Q: What does PBE give for Co3 Pd1 Si4 [R3]?
A: The enthalpy of formation is -0.49 eV atom⁻¹.

Q: What does MACE-MPA-0 (machine-learned potential) give for Co3 Ni3 Pd1 Zn1 [P4mm]?
A: The bulk modulus K is 190 GPa.

Task: estimate the EAM (force field) result for Co5 Fe1 Pd2 [P3m1].
Answer: elastic stiffness c44 51.76 GPa

Task: estimate the r2SCAN result for C3 Nb1 Ta1 Ti1 [I4mm] (+1.6% equibiaxial strain in (001), other strain components zero).
Answer: average nearest-neighbor distance 2.176 angstrom, smallest first-neighbour distance of titanium 2.185 angstrom and longest Ti–X distance (X = first-shell neighbor) 2.254 angstrom

Q: What does r2SCAN give for Ge1 Hf1 O6 Sr2 [Fm-3m] (remark: without LO-TO splitting)?
A: The highest optical phonon frequency at Γ is 850 cm⁻¹.

Task: estimate the PBE result for Fe2 Ga9 Ho3 [C2/m] (remark: 4f levels left out).
Answer: theoretical band gap on the k-point mesh, which may exceed the true gap (0 if below 0.1 eV) 0.00 eV

Task: estimate the PBEsol result for CsGeCl<sub>3</sub> (cesium trichlorogermanate) [R3m].
Answer: mean atomic volume 29.5 Å^3/atom

Q: What does PBEsol give for CaTiO2F2 [R3m]?
A: The electron effective mass m* is 4.03 m_0.